First-principles data

1. CoTaB₂ in Pnma: DFT (r2SCAN) energy released on N₂ uptake 4.16 eV per molecule, first-step N₂ uptake by mass 5.4 %
2. NiCrTiS4 in Cm: r²SCANh formation enthalpy -1.2 eV per atom
3. Sr2Nb2O7 in P21: DFT (r2SCAN) net spin moment 0.0 μB per atom
4. VPtO₄ in I4₁md: r²SCAN+U ρ_calc 8.29 g cm⁻³, decomposition energy (negative if stable) -4 meV per atom